DFT results

Task: estimate the PBEsol result for MgPbAsP (space group I212121).
Answer: lowest zone-center optical phonon frequency (negative if imaginary) 48.96 cm-1

Task: estimate the HSEsol result for delafossite AgInO2 (space group R-3m) (+1.2% uniaxial strain along [1-100]).
Answer: lowest zone-center optical phonon frequency (negative if imaginary) 84.64 cm-1

Task: estimate the HSE06 result for MnPb4 (space group Im-3m).
Answer: lowest zone-center optical phonon frequency (negative if imaginary) -30.03 cm-1

Task: estimate the PBEsol result for CsLi2F3 (space group I4/mmm).
Answer: lowest zone-center optical phonon frequency (negative if imaginary) 100.9 cm-1, average ε∞ 2.431, direction-averaged n(0) 1.559 and extraordinary minus ordinary refractive index 0.000